ScHf5Si4 (space group P4/m) by r²SCAN -> electrons per atom (filled shells, Sc 3d) 1.8, band centre from the Fermi level (filled shells, Sc 3d) -1.46 eV, electrons per atom (filled shells, Hf 5d) 3.2, band centre from the Fermi level (filled shells, Hf 5d) -2.08 eV, electrons per atom (filled shells, Si 3p) 3.0, band centre from the Fermi level (filled shells, Si 3p) -3.25 eV
tetragonal Li2CePuF8 (space group I-4) by r2SCAN+U -> computed band gap 1.0 eV
monoclinic RbYGeS4 (space group P2_1/m) by r2SCAN+rVV10 (remark: elastically unstable) -> elastic constant (C11) 78.2 GPa, elastic constant (C12) 14.4 GPa, elastic constant (C13) 12.3 GPa, elastic constant (C22) 63.8 GPa, elastic constant (C23) 8.0 GPa, elastic constant (C33) 48.8 GPa
monoclinic RbK2GdCr2O8 (space group C2) by r2SCAN+U -> mean Bader basin volume (Rb) 26.1 Å³, mean Bader basin volume (K) 18.9 Å³, mean Bader basin volume (Gd) 14.5 Å³, mean Bader basin volume (Cr) 7.8 Å³, mean Bader basin volume (O) 17.2 Å³
orthorhombic NiPt6Zn5 (space group Immm) by r²SCAN -> electrons per atom (filled shells, Ni 3d) 8.8, band centre from the Fermi level (filled shells, Ni 3d) -1.82 eV, electrons per atom (filled shells, Pt 5d) 9.3, band centre from the Fermi level (filled shells, Pt 5d) -3.32 eV, electrons per atom (filled shells, Zn 3d) 10, band centre from the Fermi level (filled shells, Zn 3d) -7.30 eV
tetragonal Nb5Ga3 (space group I4/mcm) by r²SCAN -> nearest neighbours (Ga–Ga) 2.53 Å, nearest neighbours (Nb–Nb) 2.53 Å, nearest neighbours (Nb–Ga) 2.72 Å
TbHoO2(OH)2 (space group Pm) by r²SCAN -> formation energy -2.9 eV per atom
monoclinic Li2AlCrO4 (space group P2/m) by r2SCAN+U -> nearest neighbours (Al–O) 1.91 Å, nearest neighbours (Cr–O) 1.98 Å, nearest neighbours (Li–O) 2.08 Å
CoMoF6 (space group R-3) by r2SCAN+U shifted to the HSE06 gap -> refractive index at long wavelengths 1.63, electronic permittivity 2.66, refractive index at 589 nm 1.68, birefringence at long wavelengths 0.014, birefringence at 589 nm 0.009, onset of direct absorption at 1 per μm 2.83 eV
rhombohedral BaMn3(CO3)4 (space group R32) by r2SCAN+U -> electron effective mass 2.00 electron masses
monoclinic VF4 (space group C2/m) by r2SCAN+U+rVV10 -> magnetisation 0.19 T
La3ZrIn12 (space group P4/mmm) by r²SCAN -> mean Bader basin volume (La) 23.5 Å³, mean Bader basin volume (Zr) 18.9 Å³, mean Bader basin volume (In) 27.0 Å³
TlHgO (space group C2/m) by r2SCAN+rVV10 -> energy above hull 33 meV/atom, cohesive energy 2.48 eV/atom, density 10.12 g/cm³, formation energy with spin-orbit coupling -0.472 eV/atom
tetragonal ScCo2IrB (space group P4/mmm), 193Ir Mössbauer effect by r²SCAN -> isomer shift against Ir metal (Ir) 0.80 mm/s
triclinic C13H10Ag3As2NO5 (space group P-1) by r2SCAN+rVV10 -> electrons per atom (filled shells, As 4p) 1.4, band centre from the valence band top (filled shells, As 4p) -6.04 eV, electrons per atom (filled shells, O 2p) 4.9, band centre from the valence band top (filled shells, O 2p) -3.96 eV, electrons per atom (filled shells, N 2p) 3.7, band centre from the valence band top (filled shells, N 2p) -4.06 eV
FeNi4Pt4 (space group I4/mmm) by r²SCAN -> magnetisation 0.79 T, spin polarisation at Fermi level -55 %